First-principles data

DFT-PBEsol gives w-AlN:In with In at 33.3% of cation sites ((0001) film, -1% epitaxial strain, one Al₃₂In₁₆N₄₈ SQS supercell, single-domain state) (remark: not checked against measurements) a C11 of 320 GPa, a C12 of 136 GPa, a C13 of 104 GPa, a C33 of 336 GPa and a C44 of 79 GPa.
harmonic transition-state theory on optB88-vdW//rev-vdW-DF2 predicts that breakdown of Mo(C₂H₅)F already adsorbed on molybdenum (110) into MoF* and C₂H₅* (remark: the same calculation in rev-vdW-DF2 missed its lab check on barriers) has a decadic logarithm of the forward rate coefficient in s⁻¹ at 200 °C of 6.6, a decadic logarithm of the forward rate coefficient in s⁻¹ at 300 °C of 7.7, a decadic logarithm of the forward rate coefficient in s⁻¹ at 400 °C of 8.5 and a 300 °C reverse rate constant per site at unit coverages, log10(k/s⁻¹) of 8.2.
DFT-r2SCAN gives one F atom captured by the Ni monovacancy in trinickel aluminide (Pm-3m) (F adjacent to 1 Al and 2 Ni, including the cost of creating the vacancy, HF as F source with H₂ as by-product, elemental reservoir for the removed Ni) (remark: not checked against measurements; run without spin, though r2SCAN would give the crystal moments) a heat of solution without zero-point correction of 2.84 eV and a dissolution energy including zero-point vibrational energy of 2.77 eV.
HSE06 on r2SCAN geometries gives an O atom (bonded to 2 In and 1 Ga; 2.72 Å from the defect) at interstitial H (charge -1; as a hydroxyl; nearest metals In at 2.4 Å, In at 2.4 Å, In at 2.5 Å, In at 2.9 Å and Ga at 3.0 Å) in amorphous phase of In-Ga-Zn-O with 4:1:1 cation stoichiometry (remark: such values missed their lab check; a learned potential made the glass; metals trap two of the electrons, and in HSE06 such forms are almost never as stable as charge +1; includes a lasting rearrangement of the glass) a C_Q(¹⁷O) of 5.48 MHz.
DFT-HSE06 predicts that the v_Si defect in elemental silicon (charge -1, spin 1/2, about C2v symmetry, nucleus: Si with 4 Si at 2.36 to 2.40 Å, 2.4 Å from the atom with the most spin, mean of 2 alike) (remark: not the lowest state that a search found; the ground state is unsure) has a net spin within the atom's Voronoi cell of 0.056 electrons, a PAW-sphere s spin population of the atom of 0.004 electrons, a spin-up minus spin-down p occupation in the atom's PAW sphere of 0.015 electrons and a Nd↑ − Nd↓ in the atom's PAW sphere of 0.003 electrons.
r2SCAN-D4//ωB97X-D3(BJ) predicts that the gas-phase dissociation Mo(EtCp)2H → Mo(EtCp)H + EtCp (remark: not checked against measurements; a ground state's spin is unsure) has a bond dissociation energy at 0 K of 4.80 eV.
DFT-r2SCAN gives antipolar orthorhombic (Pbca) Hf0.5Zr0.5O2 with Y on 12.5% of the cation sites and compensating vacancies on 3.12% of the O sites (stress-free, one quasi-random Hf14Zr14Y4O62 cell) (remark: not checked against measurements) a ΔE vs. Pca2_1 of -0.6 meV per formula unit.
r2SCAN+rVV10 gives a single Mn atom adsorbed on clean TiN(100) (unreacted on the surface) (remark: this method missed its lab check) an Eb = E_slab + E_atom − E_slab+atom of 1.61 eV.
r2SCAN + transition-state theory with r2SCAN vibrations gives Re vacancy in Re2Al (I4/mmm) (remark: this method missed its lab check on diffusion in compounds; the path's top is no true saddle, so the barrier is a little low) a log10(D_defect,c / cm² s⁻¹) at 300 °C of -33.9.
HSE06 on r2SCAN geometries predicts that glide on (11-22) with slip vector 1/3[-1-123] in aluminium nitride (P6₃mc) (interlayer distance across the slip plane: 1.01 Å) (remark: not checked against measurements) has an unstable stacking-fault energy, also relaxed sideways of 3808 mJ/m².
DFT-HSE06 predicts that In vacancy in the vicinity of the a-In₃GaZn₂O₈/a-Al₂O₃ interface (at a depth of 2.3 Å in amorphous In₃GaZn₂O₈ from interface 1) (remark: one site in one model; the glass itself may hold the carrier; the defect moves or rebonds away from this site; this method missed its lab check) has a (+1/0) charge transition level above the VBM of amorphous In₃GaZn₂O₈ of 1.31 eV.
binary-encounter-Bethe (BEB) theory on Hartree-Fock orbitals with an ωB97M-V threshold predicts that gaseous B(iPr)Cl2 (name: dichloro(isopropyl)borane) (remark: not checked against measurements) has a total ionization cross section at an incident electron energy of 12 eV of 0.131 Å², a total ionization cross section at an incident electron energy of 15 eV of 1.33 Å², a total ionization cross section at an incident electron energy of 20 eV of 4.88 Å², a total ionization cross section at an incident electron energy of 30 eV of 10.1 Å², a total ionization cross section at an incident electron energy of 50 eV of 14.5 Å² and a total ionization cross section at an incident electron energy of 70 eV of 15.5 Å².